1. Rb2PaNbS6 in Fm-3m: HSEsol formation energy from the elements -1.39 eV/atom
2. Au2CaMo4 in Pmma: r²SCAN formation energy from the elements -0.12 eV/atom
3. CuF5Mo in C2/c: r2SCAN+U formation energy from the elements -2.35 eV/atom
4. B2InZr2 in P-6m2: r²SCAN formation energy from the elements -0.81 eV/atom
5. CuMgV2O6 in Amm2: r2SCAN+U formation energy from the elements -2.25 eV/atom
6. FNa15O24Zr8 in Cm: HSE formation energy from the elements -2.59 eV/atom
7. Ca2YP in P3m1: r²SCAN formation energy from the elements -0.87 eV/atom
8. Li2MnNi5O8 in P42/mmc: r2SCAN+U formation energy from the elements -1.57 eV/atom
9. Mn2Pd3Ti5 in R-3m: r²SCAN formation energy from the elements -0.31 eV/atom
10. Nb8C in I4/mmm: r²SCAN formation energy from the elements -0.10 eV/atom
11. Ti3Tc2O10 in I41md: r2SCAN+U formation energy from the elements -2.68 eV/atom
12. AlNiS4Sc in Pnma: HSE06+D3 formation energy from the elements -1.47 eV/atom